Computed values

Crystal	System	Method	Remark	Rigid separation energy of neutral HfF3 from the surface (no atoms relaxed) [eV]
rearranged form of fluorinated monoclinic HfO2(-111), with F, then modified (O replaced by 2 F: 0.8 per nm²)	recoil ejection of HfF3 from the surface, whole HfF3 group kicked along the outward surface normal, 3 Hf–F bonds to the surface, group's Hf atom 1.07 Å below the topmost atom, 1.31 nm² cell, 0 K	RPBE on r2SCAN geometries	not checked against measurements	7.72